Within r2SCAN+rVV10, substitutional Ru on the S site (Ru(S)) (site 2 of 3) in HfS3 (P2_1/m) (doped with 16.7% ruthenium) (remark: doubtful: the moment doesn't fit the electron count, so bands are partly filled on this k-mesh) is found to have a M_tot per cell of 1.2 μ_B and a maximum spin magnetic moment on a single atom of 0.863 μ_B.
Within r2SCAN meta-GGA, substitutional Ga on the Ge site (Ga(Ge)) in pyrochlore In2Ge2O7 (on 1 of 8 sublattice sites) is found to have a M_tot per cell of 1 μ_B and a maximum spin magnetic moment on a single atom of 0.075 μ_B.
Substitutional Ce on the Lu site (Ce(Lu)) (site 2 of 2) in X1-Lu2SiO5 (on 1 of 8 sublattice sites) was studied in r2SCAN meta-GGA, where its M_tot per cell equals 1 μ_B and its maximum spin magnetic moment on a single atom equals 0.923 μ_B.
N substituting for S in KGdS2 (R-3m) (12.5% N) was studied in PBEsol+U, where its M_tot per cell equals 27 μ_B and its maximum spin magnetic moment on a single atom equals 6.868 μ_B.
Within HISS, a neutral vanadium monovacancy (v(V)) (next to 6 S) in ordered WVS3.5Se0.5 (P3m1) (36 atoms/cell) (remark: doubtful) is found to have a M_tot per cell of 3.449 μ_B.
Within DFT (PBEsol), substitutional Mo on the Tc site (Mo(Tc)) in LiCa2TcH6 (Fm-3m) (on 1 of 4 sublattice sites) is found to have a M_tot per cell of 1 μ_B and a maximum spin magnetic moment on a single atom of 0.370 μ_B.
Within r2SCAN+rVV10, a neutral B vacancy (site 1 of 3) in Al2B5N7 (Cm) (42-atom cell) is found to have a M_tot per cell of 2.999 μ_B and a maximum spin magnetic moment on a single atom of 0.693 μ_B.
Substitutional vanadium on the Cd site in CdCN2 (R-3m) (doped with 25% vanadium) was studied in r2SCAN+SOC, where its M_tot per cell equals 2.999 μ_B, its maximum spin magnetic moment on a single atom equals 2.608 μ_B and its maximum absolute local orbital moment equals 0.029 μ_B.
Within TASK, a neutral As monovacancy (V(As)) in CsRb2Au3As2 (R-3m) (32 atoms/cell) (remark: doubtful) is found to have a M_tot per cell of 0.998 μ_B.
Ta substituting for Ti (15-fold site) in Ti2Nb4Co7 (R3m) (1 in 8) was studied in DFT (PBEsol) (remark: doubtful: two programs disagree under PBEsol), where its M_tot per cell equals 6.118 μ_B.
Substitutional S on the P site (S(P)) (site 2 of 5) in In6AlP5Sb2 (R3m) (doped with 20% sulfur) was studied in DFT (PBEsol) (remark: doubtful), where its M_tot per cell equals 0.102 μ_B and its maximum spin magnetic moment on a single atom equals 0.034 μ_B.
Within r2SCAN+D3(BJ), substitutional vanadium on the In site in chalcopyrite CuInS2 (on 1 of 8 sublattice sites) is found to have a M_tot per cell of 2 μ_B and a maximum spin magnetic moment on a single atom of 1.811 μ_B.
Within r2SCAN meta-GGA, a neutral N monovacancy (V(N)) (site 3 of 3) in Ga5AlN5As (P3) (36 atoms/cell) is found to have a M_tot per cell of 1 μ_B and a maximum spin magnetic moment on a single atom of 0.133 μ_B.
Within DFT (PBEsol), a neutral F interstitial in RbClF (I4/mmm) (30-atom cell) is found to have a M_tot per cell of 1 μ_B and a maximum spin magnetic moment on a single atom of 0.357 μ_B.
Within LDA+U, substitutional Ta on the Cu site (Ta(Cu)) in ilmenite-type CuVO3 (R-3) (on 1 of 8 sublattice sites) is found to have a M_tot per cell of 4 μ_B and a maximum spin magnetic moment on a single atom of 0.983 μ_B.
Substitutional Sb on the Se site (Sb(Se)) (site 4 of 4) in LaSe2 (Pma2) (on 1 of 16 sublattice sites) was studied in HSE06 hybrid DFT (remark: doubtful), where its M_tot per cell equals 0.000 μ_B and its maximum spin magnetic moment on a single atom equals 0.000 μ_B.